DFT results

Q: What does transition-state theory on r2SCAN+rVV10 give for MoO2Cl2 adsorbed on a full inhibitor layer of iodoethane (bound by EtI → C2H5* + I*; 1.7 per nm²), less one molecule per cell, on bare TiN(100) surface (1.78 nm² supercell, gas pressure 10 Pa) (remark: not checked against measurements; its electronic state is in doubt; the inhibitors move aside, over an unknown barrier; with estimated vibrations)?
A: The lg θ_eq for molecular adsorption at 400 °C, with no reactions considered is 0.0.

Q: What does transition-state theory on optB88-vdW//r2SCAN+rVV10 give for bis(ethylcyclopentadienyl)ruthenium adsorbed on a full inhibitor layer of butyltrihydroxysilane (bound by Si(nBu)(OH)3 → SiC4H11O3* + ½ H2; 5.1 per nm²) on clean (0001) surface of ruthenium (1.57 nm² supercell, gas pressure 10 Pa) (remark: not checked against measurements; with estimated vibrations)?
A: The lg θ_eq for molecular adsorption at 250 °C, with no reactions considered is -6.8.